Computed values

1. reconstructed bare β-Si3N4(0001), one impact of a neutral 25 eV Ar atom, 0 K slab, normal-incidence trajectory whose line lies 0.67 Å from N 0.5 Å under the top and 1.64 Å from Si 0.9 Å under the top, taken at the projectile's force maximum: RPBE on r2SCAN geometries (remark: not checked against measurements; one trajectory, not a mean) E_pot relative to the resting slab plus the isolated projectile 9.17 eV
2. α-quartz SiO2(0001), 9.7 geminal silanols/nm², after OH → F exchange of 9.7 per nm², one impact of a neutral 50 eV Ar atom, normal-incidence trajectory, lateral offset 1.19 Å from F (1.3 Å above top) and 1.39 Å from Si (at top), T = 0 K, evaluated when the force on the projectile is greatest: r2SCAN+rVV10 on r2SCAN geometries (remark: not checked against measurements; one trajectory, not a mean) E_pot relative to the resting slab plus the isolated projectile 23.39 eV
3. Si(100)-(2×1), with one Cl on each dimer atom, one impact of a neutral 50 eV Xe atom, incident along the normal, on a line that passes 1.91 Å from Si 1.2 Å below the top and 0.14 Å from Si 2.5 Å below the top, slab at 0 K, at the moment of the greatest force on the projectile: r2SCAN (remark: not checked against measurements; one trajectory, not a mean) E_pot relative to the resting slab plus the isolated projectile 15.97 eV
4. Mo(110)-(2×1)-O, 0.5 ML O in threefold hollow sites, one impact of a neutral 50 eV Ar atom, normal-incidence trajectory, lateral offset 0.72 Å from O (1.1 Å above top) and 0.97 Å from Mo (0.1 Å below top), T = 0 K, evaluated when the force on the projectile is greatest: RPBE on r2SCAN geometries (remark: not checked against measurements; one trajectory, not a mean) E_pot relative to the resting slab plus the isolated projectile 33.15 eV